Simulation summary

We ran DFT (r2SCAN) on Sr8Mn2FeN8 (space group C2/m) and found that its log moment slope with log volume is 0.36 and its hydrostatic bulk modulus is 64.5 GPa.
When CsTbSiS4 (space group P212121) is calculated with r²SCAN+rVV10 (remark: 4f levels left out), the theoretical band gap is 3.23 eV.